{"compound": "WMo₃Se₈", "space_group": "Pmm2, #25", "method": "HSE06 hybrid DFT", "calculated largest energy gap near the Fermi level [eV]": 1.389, "calculated energy separation between the highest filled and lowest empty states [eV]": 1.389}